Computed values

MoCa₂SrO₆ in P1̄ was studied in r2SCAN, where its calculated density equals 4.12 g/cm³, its E_hull (compound itself excluded from the hull) equals 53 meV per atom and its cohesive energy E_c equals 5.75 eV atom⁻¹.